Co₆AgCu₇ (Amm2)
functional: r2SCAN
E_form: 0.14 eV/atom

Sc3Ti3Zn7 (R3m)
functional: HSE06
remark: doubtful: it includes the strain energy of another functional's geometry
E_form: -0.19 eV/atom

BeCd3S4 (I-42m)
functional: PBEsol
E_form: -0.74 eV/atom

Ca4AuSnN2 (Amm2)
functional: r2SCAN+SOC
remark: doubtful: it includes the strain energy of another functional's geometry
E_form: -0.88 eV/atom

LaRuIrP2 (P4/nmm)
functional: SOGGA
remark: doubtful: it includes the strain energy of another functional's geometry
E_form: -1.11 eV/atom

Sc₃RhNi₂Ge₃ (Amm2)
functional: r2SCAN
E_form: -0.89 eV/atom

strontium dialuminate (C2/c)
functional: r2SCAN
E_form: -3.32 eV/atom

BaAu11Zn (C2/m)
functional: BLYP
E_form: -0.29 eV/atom

Ta₈RuAlC₆ (P6̄m2)
functional: r2SCAN
E_form: -0.66 eV/atom

LaCuIn₂ (Cmcm)
functional: rMS-RPBEl
remark: doubtful: it includes the strain energy of another functional's geometry
E_form: -0.42 eV/atom

ZrTiSn₂Te₈ (Cm)
functional: HSE06
remark: doubtful: it includes the strain energy of another functional's geometry
E_form: -0.56 eV/atom

CoRhSb4 (Pc)
functional: PET-OMat-S (machine-learned potential)
E_form: -0.29 eV/atom

Ga₄B₂N₄AsP (Cm)
functional: HSE06
E_form: -0.37 eV/atom

Hf₂PSe (R3m)
functional: LDA
remark: doubtful: it includes the strain energy of another functional's geometry
E_form: -1.27 eV/atom

CaMg3Mo4O16 (C2)
functional: LDA
remark: doubtful: it includes the strain energy of another functional's geometry
E_form: -2.70 eV/atom

Ti₂MnSeS₅ (Cm)
functional: r2SCAN
remark: doubtful: it includes the strain energy of another functional's geometry
E_form: -1.25 eV/atom